First-principles data

- Hf4O (Cmce): r2SCAN meta-GGA hafnium 5d density of states at the Fermi energy per eV per hafnium atom 0.48, oxygen 2p density of states at the Fermi energy per eV per oxygen atom 0.026